amorphous indium gallium zinc oxide with an atomic ratio of In:Ga:Zn = 2:1:3, Ga atom (bonded to 4 O; to 5 O without the defect; 3.08 Å from the defect) at interstitial H (charge +1; as a hydroxyl; nearest metals Zn at 2.4 Å, Ga at 2.4 Å, In at 2.4 Å, Zn at 2.6 Å and In at 2.7 Å) / HSE06 on r²SCAN geometries (remark: such values missed their lab check; a learned potential made the glass; includes a lasting rearrangement of the glass) / ⁷¹Ga NMR quadrupolar coupling parameter C_Q: 15.9 MHz
hexagonal gallium mononitride, Zn-Sn pair (Zn_{Ga}–Sn_{Ga}), in the q = 0 charge state / DFT-r2SCAN (remark: such values missed their lab check, which had only other elements) / initial-state Ga 2p core-level binding-energy shift relative to the perfect crystal, averaged over 2 atoms 3.5 Å from the defect center: -0.17 eV / initial-state chemical shift of the gallium 2p binding energy for one atom 4.0 Å from the centre of the defect, referenced to the perfect lattice: -0.18 eV / initial-state Ga 2p core-level binding-energy shift relative to the perfect crystal, averaged over 2 atoms 4.2 Å from the defect center: -0.18 eV / initial-state chemical shift of the gallium 2p binding energy for one atom 4.5 Å from the centre of the defect, referenced to the perfect lattice: -0.21 eV / initial-state chemical shift of the gallium 2p binding energy for one atom 4.6 Å from the centre of the defect, referenced to the perfect lattice: -0.20 eV
wurtzite aluminium nitride (space group No. 186), N-Zr pair (N_{i}–Zr_{Al}), charge -1, spin 1/2, about C1 symmetry, nucleus: Zr with 5 N at 2.04 to 2.13 Å, part of the defect, 2.04 Å from the atom with the most spin / r²SCAN on HSE06 geometries (remark: this charge is never the stable one; the isotropic part is numerically unsure by about 3 MHz; the isotropic part lacks core polarization; in a test radical the isotropic part was over 25% off the all-electron value) / isotropic hyperfine parameter a for zirconium-91: 19.3 MHz
HfSiO4 (space group I41/amd), B on Si's site next to B on Si's site, charge -1, spin 1/2, about C1 symmetry, nucleus: O with 1 B at 1.50 Å and 2 Hf at 2.08 to 2.22 Å, 2.86 Å from the atom with the most spin / r²SCAN on HSE06 geometries (remark: this charge is never the stable one; in a test radical the isotropic part was over 25% off the all-electron value) / Fermi contact hyperfine coupling a_iso of ¹⁷O: -6.59 MHz / A_dip(¹⁷O) (A∥ = A_iso + 2A_dip): -7.69 MHz
reaction Ir(MeCp)(cod)* + O* → Ir(cyclo[CCH2CH2CHCHCH2CH2CH])(MeCp)* + OH* on Ir(111) precovered with 7.4 O per nm², 1.61 nm² cell, cod: 1,5-cyclooctadiene / harmonic transition-state theory on optB88-vdW//rev-vdW-DF2 (remark: the same calculation in rev-vdW-DF2 missed its lab check on clean surfaces' barriers; includes a transfer of charge that depends on the cell, and is probably overstated; may be too fast, as any rise to the separated fragments isn't counted) / log10 k_fwd (s⁻¹ per site, unit coverages) at 200 °C: 1.1 / log10 k_fwd (s⁻¹ per site, unit coverages) at 300 °C: 3.3 / log10 k_fwd (s⁻¹ per site, unit coverages) at 400 °C: 4.8
orthorhombic yttrium(III) fluoride, Y-site C (C_{Y}), each chemical potential set to the energy per atom of the pure element / DFT-HSE06 (remark: a hybrid suits this metal reservoir poorly; not checked against measurements) / E_form (EF at midgap): 15.18 eV / stable charge state q at midgap EF: 1 e / charge-state +1 formation energy (EF at the VB maximum): 10.07 eV / charge-state -1 formation energy (EF at the VB maximum): 20.50 eV / charge-state -2 formation energy (EF at the VB maximum): 26.79 eV / charge-state -3 formation energy (EF at the VB maximum): 33.85 eV
an antiparallel bilayer of WGe2N4 sliding from AbBcBbA BaAcAaB to AbBcBbA CbBaBbC stacking, sites lettered from the bottom, anions in capitals / optB86b-vdW (remark: not checked against measurements; this method probably binds layers somewhat too strongly) / interlayer binding energy (in AbBcBbA BaAcAaB stacking): 28.80 meV/Å² / sliding barrier (out of AbBcBbA BaAcAaB stacking): 42.25 meV per unit cell / sliding barrier per area (out of AbBcBbA BaAcAaB stacking): 5.386 meV/Å² / sliding barrier (out of AbBcBbA CbBaBbC stacking): 1.64 meV per unit cell
PtAl2 (platinum dialuminide) (space group No. 225), Al-site Cd (Cd_{Al}), chemical potentials bounded by the elemental phases or spontaneous vacancy formation, competing compounds not considered / RPBE on r²SCAN geometries (remark: not checked against measurements) / Cd impurity formation energy in the Pt-rich limit, referenced to bulk Cd: -0.04 eV / Cd impurity formation energy in the Al-rich limit, referenced to bulk Cd: 1.28 eV
rutile titanium(IV) oxide (space group No. 136), Mg-Al pair (Mg_{Ti}–Al_{Ti}), charge 0, spin 1/2, about C1 symmetry, nucleus: O with 1 O at 1.33 Å, 1 Al at 1.94 Å, 1 Mg at 2.29 Å and 1 Ti at 2.63 Å, 1.33 Å from the atom with the most spin / r²SCAN on HSE06 geometries (remark: a lower, rearranged state exists; the sign means little, as η is near 1) / e²qQ/h for ¹⁷O: -15.2 MHz
α-quartz silicon(IV) oxide, Na-Al pair (Na_{i}–Al_{Si}), charge +1, spin 1/2, about C1 symmetry, nucleus: O with 1 Si at 1.68 Å and 1 Al at 1.81 Å, with the most spin / r²SCAN on HSE06 geometries (remark: HSE06, which gave the structure, may spread the hole too far; in a test radical the isotropic part was over 25% off the all-electron value) / Fermi contact hyperfine coupling a_iso of ¹⁷O: -65.4 MHz / A_dip(¹⁷O) (A∥ = A_iso + 2A_dip): -84.0 MHz
slab of Si(100)-(2×1) with each dimer atom capped by one H and 0.8 caps per nm² subsequently exchanged for Br, recoil ejection of SiBr from the surface, COM kick to SiBr along the outward normal, 3 Si-Si bonds to slab, group's Si at depth 2.08 Å from topmost atom, A_cell = 1.18 nm², T = 0 K / r²SCAN molecular dynamics (remark: not checked against measurements) / estimated residual outward kinetic energy of Si after escape, for a recoil energy of 19.06 eV: 0.25 eV
clean (001)-oriented C54 TiSi2 surface, surface Ti atom (bonded to 7 Si, and to N of the adsorbate; 0.2 Å above the adsorbate-free surface's top heavy atom) beside intact adsorbed ZrCp(NMe2)3, coverage = 0.64/nm2 / r²SCAN on r²SCAN+rVV10 geometries (remark: the thin slab distorts; the surface is metastable, as it has a lower form; at best metastable, as a reacted form is lower) / net Bader charge of the titanium atom in the ground state: 1.36 e / net Bader charge of the core-ionized titanium atom, core-hole charge included: 0.96 e
β-Si3N4(0001) surface with 6.0 OH and 6.0 NH groups per nm², intact adsorbed TaCl5, coverage = 0.67/nm2 / r²SCAN on r²SCAN+rVV10 geometries (remark: the surface is metastable, as it has a lower form; a bond of the surface opens) / vacuum level (VL) shift due to the adsorbate, referenced to the adsorbate-free surface: 0.64 eV
AlH3(N(CH3)3) adsorbed on Al-terminated RuAl(100) precovered with 1.9 dmbd per nm², 1.61 nm² cell, dmbd: 2,3-dimethylbutadiene / rev-vdW-DF2 (remark: this method missed its lab check on clean surfaces; the clean surface's cell may differ in width) / ΔΔE_ads vs. clean surface (positive = weaker binding): 0.07 eV
(111)-oriented TiN with one NH on every N site of the next growth layer, adsorbed product of the step N-H* + TiI4 → N-TiI3* + HI, coverage = 1.08/nm2 / r²SCAN on r²SCAN+rVV10 geometries (remark: an idealized termination; the product may have lower forms) / work function after adsorption: 5.66 eV
alpha-quartz germanium(IV) oxide (space group No. 152), vacancy-Hf pair (V_{O}–Hf_{Ge}), charge +1, spin 1/2, about C1 symmetry, nucleus: Hf with 5 O at 1.88 to 2.40 Å, part of the defect, 4.49 Å from the atom with the most spin / r²SCAN on HSE06 geometries (remark: this charge is never the stable one) / Voronoi atomic spin population ρ: 0.000 electrons